[HSE06] La3Ir4P4 in Immm, neutral La interstitial, 33-atom cell: density of states within about 0.4 eV of the Fermi level = 0.292 states/eV per atom
[r²SCAN] Hf3ZrO in P1, neutral O interstitial, 30-atom cell: density of states within about 0.4 eV of the Fermi level = 0.521 states/eV per atom
[LDA] Pd3Mg4 in R-3, rhombohedral, copper-for-palladium substitution, 1 out of 12 (remark: doubtful): density of states within about 0.4 eV of the Fermi level = 0.378 states/eV per atom
[v2-sregTM] Rh2Mg in Fd-3m, cubic, iridium-for-rhodium substitution, 1 out of 16: density of states within about 0.4 eV of the Fermi level = 0.969 states/eV per atom